Simulation summary

PBE0-D3(BJ) predicts that gaseous [Y(iPr)3]2 has a shortest Y-C distance (centre to ligand) of 2.356 Å, a longest Y-C distance (centre to ligand) of 2.919 Å, an intrinsic atomic orbital charge on the central Y of 1.11 e, a Bader charge on the central Y of 1.95 e and a distance between the two central atoms of 3.123 Å.
DFT (PBEsol) gives a 5-atom Ni cluster on bare θ-TaN(0001), ending in Ta (unreacted with the surface) (remark: the same calculation in r2SCAN+rVV10 missed its lab check) an energy of the heaped or upright form less the flat-lying form of 1.95 eV.
r2SCAN meta-GGA gives a Zn atom (neighbours O at 1.93, 1.99, 2.02 and 2.10 Å; H at 1.90 Å; nearest metal Zn at 2.89 Å; 1.9 Å from the defect) at interstitial H (charge 0; as H on metal; nearest metals Zn at 1.7 Å, Zn at 1.9 Å, In at 2.7 Å, Ga at 3.1 Å and In at 3.3 Å) in amorphous 3:1:2 indium-gallium-zinc oxide (remark: a learned potential made the glass; the structure isn't a minimum in HSE06; this form is never the stable one in HSE06) a net s spin on the atom (in its PAW sphere) of -0.008 electrons, a net p spin on the atom (in its PAW sphere) of 0.000 electrons and a net d spin on the atom (in its PAW sphere) of 0.040 electrons.
RPBE-D3//r2SCAN+rVV10 predicts that atomic O adsorbed on amorphous InGaZnO4 with 6.9 OH per nm² (coverage 0.86 per nm²) (remark: not checked against measurements; one small patch, and a learned potential made the glass; the surface is metastable, as it has a lower form; a bond of the surface opens) has an adsorption energy (negative if bound) of -2.32 eV and an adsorption energy (against half a free O2 molecule) of 0.57 eV.
r2SCAN meta-GGA gives N on S's site next to interstitial H in 2H-MoS2 (P63/mmc) (2H polytype, at the measured lattice, charge 0, C3v symmetry, local vibrational mode: the 5th highest of 5, mostly of atoms other than the defect's H and N, in a phonon gap) a share of the mode's kinetic energy (on a Mo 2.09 Å from the defect's N, the highest in share of 3 such) of 0.19, a share of the mode's kinetic energy (on a Mo 2.09 Å from the defect's N, the 2nd highest in share of 3 such) of 0.18 and a share of the mode's kinetic energy (on a Mo 2.09 Å from the defect's N, the 3rd highest in share of 3 such) of 0.14.
transition-state theory on rev-vdW-DF2//r2SCAN+rVV10 gives the reaction Ru(cymene)(chd) → C16H21Ru* + H* (by C-H scission; Ru(cymene)(chd) = (1,3-cyclohexadiene)(p-cymene)ruthenium) at a full inhibitor layer of acetylacetone (enol) (bound by Hacac → C5H7O2* + ½ H2; 2.5 per nm²), less one molecule per cell, on bare Ru(0001) (1.57 nm² cell, gas at 10 Pa) (remark: not checked against measurements; a spectator ligand has slipped on or left its metal; other bonds change too; the top may be a constrained point on the way into the layer; with estimated vibrations) a log10 of the reverse rate constant in s⁻¹ (250 °C) of 7.9.
HSE06-D3(BJ)//r2SCAN+rVV10 gives the reaction Ga* + 3 F* + 3 Al(CH3)3(g) → Ga(CH3)3(g) + 3 AlF(CH3)2(g) at the added Ga atom (originally bonded to 6 F) on GaF3(01-12) + 1 GaF3 unit (A = 2.01 nm² per surface cell) (remark: r2SCAN+rVV10 missed its lab check on which materials etch) an overall reaction energy per atom removed of -0.94 eV.
r2SCAN+rVV10//rev-vdW-DF2 gives the abstraction of one CH3CH(CH2)CH3 ligand from Al(CH3CH(CH2)CH3)3Cl* by Rh(CO)2* to yield Al(CH3CH(CH2)CH3)2Cl* and Rh(CH3CH(CH2)CH3)(CO)2* on Al/Rh-terminated RhAl(110) (remark: the same calculation in rev-vdW-DF2 missed its lab check) an activation barrier from the separately adsorbed reactants of 0.66 eV.
rev-vdW-DF2 gives the WCl6 adsorption complex on clean Ir(111) (non-dissociative adsorption, θ = 0.98 nm⁻²) (remark: the same calculation in r2SCAN+rVV10 missed its lab check; at best metastable, as a reacted form is lower in r2SCAN+rVV10) an adsorption energy (negative if bound) of -2.59 eV.
CCSD(T)//ωB97X-D3(BJ) gives the gas-phase dissociative ionization e⁻ + AuMe(CNMe) → Au(CNMe)⁺ + CH3 + 2 e⁻ (CNMe: methyl isocyanide) (remark: not checked against measurements) a thermochemical threshold energy at 0 K of 9.82 eV.
r2SCAN meta-GGA predicts that a freestanding nanowire (growth direction [110], diameter 0.41 nm) of tantalum phosphide (TaP) (I41md) (4 atoms/cell, cell formula Ta2P2) (remark: not checked against measurements; magnetic here, unlike the bulk, perhaps spuriously) has an excess energy over the bulk crystal (0 K) of 1.955 eV/atom and an excess energy per nominal surface area (0 K) of 2.05 J/m².
r2SCAN meta-GGA predicts that the polar Pca2₁ phase of ZrO2 with 6.25 cat.% Y and 6.25 cat.% Nb (film orientation (001), biaxial strain -2%, alloy model: one Zr28Y2Nb2O64 SQS, domain state: single, tensor axes: 1 = long axis, 3 = P direction from the fluorite reference) (remark: not checked against measurements) has an elastic constant C44 of 86 GPa, an elastic constant C55 of 93 GPa and an elastic constant C66 of 138 GPa.
r2SCAN+rVV10 predicts that the reaction B2H6(g) → BH3* + BH3(g) (dissociative adsorption; one BH3 stays on the Si rest atom) at an adatom and the nearest rest atom (bare Si and bare Si) on adatom-reconstructed clean Si(111)-2×2 (lateral cell area of 1.54 nm²) has a length of the new B-Si bond in the product of 2.01 Å.
r2SCAN+rVV10 gives Cu(110) + 11.2 Cl/nm² (adsorbed on the bare surface) (A = 0.72 nm² per surface cell) (remark: a rebuilt layer, which a real surface needn't reach) a mean Bader charge before the modification (surface Cu bonded to 1 Cl of the added atoms) of -0.01 e, a mean Bader charge after the modification (surface Cu bonded to 1 Cl of the added atoms) of 0.16 e, a mean length of the intact back bonds to Cu before the modification (surface Cu bonded to 1 Cl of the added atoms) of 2.516 Å and a mean length of the intact back bonds to Cu after the modification (surface Cu bonded to 1 Cl of the added atoms) of 2.536 Å.
r2SCAN meta-GGA gives an O atom (bonded to 1 Ga and 3 Zn; 3.48 Å from the defect) at an O vacancy (charge +2; the missing O was bonded to 3 In and 1 Zn; nearest metals In at 2.1 Å, In at 2.4 Å, Zn at 2.5 Å, In at 2.8 Å and Zn at 3.1 Å) in amorphous 2:1:1 indium-gallium-zinc oxide (remark: such values missed their lab check; a learned potential made the glass; includes a lasting rearrangement of the glass) a quadrupole coupling C_Q of ¹⁷O of 3.36 MHz and a field-gradient asymmetry η of 0.81.
r2SCAN+rVV10 gives the hydroxylated β-Ga2O3(010) surface (5.8 terminal OH nm⁻², 5.8 bridging OH nm⁻²) after substitution of F for 0.7 OH nm⁻² (A = 1.37 nm² per surface cell) (remark: from a provisional projection) a mean F-Ga ICOHP (added F bonded to 1 Ga) of -6.21 eV and a mean F-Ga bond order ICOBI (added F bonded to 1 Ga) of 0.55.
ωB97M-V//ωB97X-D3(BJ) gives the gas-phase MoO2Br2 + CH3 abstraction product complex before separation into MoO2Br and CH3Br (doublet state) (remark: not checked against measurements) an enthalpy at 298 K relative to the separated reactants of -32.1 kJ/mol.
ωB97X-D3(BJ) predicts that the gas-phase adduct of MoO2F2 with N2H4 preceding protonolysis to MoO2(NH2NH)F and HF (total electron spin 0) has an entropy at 298 K and 1 bar relative to the separated reactants of -164.0 J/(mol K) and a total Hirshfeld charge on the first reactant's atoms of -0.28 e.
DFT-LDA predicts that polar orthorhombic (Pca21) ZrO2 with Sn on 6.25% of the cation sites and uncompensated vacancies on 3.12% of the O sites (stress-free, one quasi-random Zr30Sn2O62 cell) (remark: not checked against measurements) has a lattice constant a of 5.232 Å, a lattice constant b of 5.001 Å and a lattice constant c of 5.049 Å.
r2SCAN+rVV10 gives wurtzite Ga0.75Sc0.25N with Gd on 2.08% of the cation sites (stress-free, one quasi-random Ga35Sc12GdN48 cell) a mean Born effective charge of N (perpendicular to c) of -2.79 e and a mean Born effective charge of N (along c) of -2.93 e.
PBEsol ΔSCF on HSE06 geometries gives an O atom (bonded to 4 In at 2.13 to 2.23 Å; 7.5 Å into the bixbyite In2O3 from the interface) in a stack of amorphous Al2O3 on bixbyite In2O3(001) (remark: atoms' shifts narrowly missed their lab check; one small model of the interface) a core-level O 1s binding-energy shift (relative to the mean line inside the bixbyite In2O3) of 0.00 eV, an initial-state part of the O 1s shift (relative to the mean line inside the bixbyite In2O3) of 0.00 eV and a final-state (screening) part of the O 1s shift (relative to the mean line inside the bixbyite In2O3) of 0.00 eV.
transition-state theory on ωB97M-V//PBE0-D3(BJ) with Lindemann falloff predicts that the gas-phase reaction SiH3N(C(CH3)(NCH(CH3)2))(CH(CH3)2) → SiHN(C(CH3)(NCH(CH3)2))(CH(CH3)2) + H2 (remark: this method missed its lab check on main-group rates) has a log10 of the rate constant in s⁻¹ (300 °C, in 100 Pa of N2) of -8.2.
HSE06 hybrid DFT predicts that Mo-substitutional Os in freestanding ML 2H-MoSe2 (remark: such sites, shapes and spins missed their lab check) has a net spin moment (charge 0) of 0.0 μB, a distance from the Os atom to its nearest neighbour, Se (charge 0) of 2.42 Å, a Bader charge of the Os atom (charge 0) of 0.26 e, a distance from the Os atom to its nearest neighbour, Se (charge -1) of 2.42 Å and a Bader charge of the Os atom (charge -1) of 0.29 e.
ωB97X-D3(BJ) predicts that gaseous GeMe3Br (name: bromotrimethylgermane) has a Ge-C distance (center to ligand) of 1.940 Å, a Ge-Br distance of 2.327 Å, a Br-Ge-C angle of 106 degrees and a C-Ge-C angle of 113 degrees.
HSE06 (partly with r2SCAN force constants) + T-matrix and Boltzmann transport predicts that a carbon dopant on an oxygen site (C_O) in α-aluminum oxide (-2 charge state, 1 × 10²⁰ defects per cm³, excluding scattering by free carriers, isotropic average) (remark: the same calculation in r2SCAN missed its lab check on dopants that give free carriers; the defect's scattering is probably a little low; the change in the bonds probably reaches beyond the atoms calculated) has a lattice thermal conductivity at 200 K of 57.4 W/(m K), a lattice thermal conductivity at 400 K of 23.1 W/(m K) and a lattice thermal conductivity at 600 K of 15.2 W/(m K).
r2SCAN-D4//ωB97X-D3(BJ) gives the gas-phase ion-pair formation e⁻ + SiCl2(OtBu) → SiCl2⁻ + OtBu⁺ (rearranged) + e⁻ (remark: not checked against measurements) a thermochemical threshold energy at 0 K of 7.81 eV.
HSE06 hybrid DFT predicts that 3R-tantalum carbosulfide (geometry optimized at the r²SCAN level) (remark: without dispersion, so weakly bound layers or chains may lie too far apart) has a product ρλ of resistivity and mean free path (constant mean free path, along a) of 13.4 ×10⁻¹⁶ Ω m², a product ρλ of resistivity and mean free path (constant mean free path, along c) of 360 ×10⁻¹⁶ Ω m² and a product ρλ of resistivity and mean free path (constant mean free path, from the conductivity's mean over directions) of 19.7 ×10⁻¹⁶ Ω m².
CCSD(T)//ωB97X-D3(BJ) predicts that the gas-phase ion-pair formation e⁻ + Si(nPr)(OMe)2 → Si(OMe)2⁺ + nPr⁻ + e⁻ (remark: not checked against measurements) has a thermochemical threshold energy at 0 K of 10.16 eV.
rev-vdW-DF2//r2SCAN+rVV10 gives the reaction N-H* + MoCl5 → N-MoCl4* + HCl at a full inhibitor layer of acetic acid (bound by AcOH + NH2* → C2H3O2* + NH3; 4.3 per nm²), less one molecule per cell, on amorphous Si3N4, surface groups: 4.3 NH2/nm² + 4.3 NH/nm² (slab cell with a surface area of 1.16 nm²) (remark: not checked against measurements; a higher saddle may lie on the way; from a constrained structure, not a true saddle; its edge-sharing tetrahedra may be unusually reactive; one patch of a glass that a learned potential made; the slab has a lower form) a transition-state energy (relative to the separated reactants) of -0.65 eV, an activation barrier (from the adsorbed state) of 0.50 eV and a shift of the transition-state energy by the inhibitor (inhibited less uninhibited surface, each at its best site) of 0.19 eV.
r2SCAN+rVV10 predicts that Co_4 on clean NiAl(110) (lowest-energy structure found, unreacted with the surface) (remark: this method missed its lab check; the reference is hcp Co, though this method puts fcc lower) has an energy per atom relative to the bulk metal of 1.04 eV.
DFT (PBEsol) predicts that the tetragonal (P42/nmc) phase of ZrO2 doped with Sc on 6.25% of cation sites, with 1.56% of the O sites vacant for charge compensation (Zr30Sc2O63 SQS supercell, one configuration, matched to the polar phase's (111) plane at -3% biaxial strain, own lowest-energy orientation) (remark: the same calculation in r2SCAN+rVV10 missed its lab check; the tetragonal cell is distorted, and is tetragonal only on average) has a mean static permittivity (at fixed strain) of 28.3, a static permittivity normal to the film (at fixed strain, with its fourfold axis at about 55° to the film's normal) of 30.0, a lowest principal static permittivity (at fixed strain) of 18.7, a middle principal static permittivity (at fixed strain) of 29.4 and a highest principal static permittivity (at fixed strain) of 36.9.
r2SCAN ΔSCF on r2SCAN+rVV10 geometries gives an O atom (bonded to H and C; donating an H bond to N) of intact adsorbed acetic acid on bare TiN (100) substrate (surface coverage 0.86 nm⁻²) (remark: its lab check passed, but had no case like this; the hole is probably overscreened in this small cell) a core-level O 1s binding energy (from the Fermi level, calibrated to one measured line) of 533.77 eV.